First-principles data

compound, symmetry, system, theory, remark, S at carrier concentration 1e+18 cm⁻³ and T = 600 K [μV/K], S at carrier concentration 1e+19 cm⁻³ and T = 600 K [μV/K], S at carrier concentration 1e+20 cm⁻³ and T = 600 K [μV/K], S at carrier concentration 1e+21 cm⁻³ and T = 600 K [μV/K]
Ca2(BO3)Cl, P21/c, holes, r²SCAN with spin–orbit coupling, "The holes are so heavy that they may hop rather than move in bands, which the calculation assumes", 775, 576, 378, 179